formula, theory, remark, result
melt-quenched amorphous Ti16.5Ta9.4Nb3.4Si1.9O68.8, r2SCAN+rVV10, a learned potential made the glass; this method failed its lab check; its conductivities tend to be low, κ_AF at 100 K 0.406 W/m-K; κ_AF at 150 K 0.580 W/m-K; κ_AF at 200 K 0.710 W/m-K; κ_AF at 250 K 0.806 W/m-K; κ_AF at 400 K 0.968 W/m-K; κ_AF at 500 K 1.02 W/m-K
amorphous Sn71Ga16Zn13 oxide, r2SCAN+rVV10, a learned potential made the glass; this method failed its lab check; its conductivities tend to be low, κ_AF at 100 K 0.435 W/m-K; κ_AF at 150 K 0.581 W/m-K; κ_AF at 200 K 0.682 W/m-K; κ_AF at 250 K 0.753 W/m-K; κ_AF at 400 K 0.865 W/m-K; κ_AF at 500 K 0.899 W/m-K
melt-quenched amorphous SbTeSe (atomic ratio Sb:Te:Se = 11:59:30), r2SCAN+rVV10, a learned potential made the glass; this method failed its lab check; its conductivities tend to be low, κ_AF at 100 K 0.140 W/m-K; κ_AF at 150 K 0.145 W/m-K; κ_AF at 200 K 0.146 W/m-K; κ_AF at 250 K 0.147 W/m-K; κ_AF at 400 K 0.148 W/m-K; κ_AF at 500 K 0.149 W/m-K
amorphous Sn62Ga26W12 oxide, r2SCAN+rVV10, a learned potential made the glass; this method failed its lab check; its conductivities tend to be low, κ_AF at 600 K 0.821 W/m-K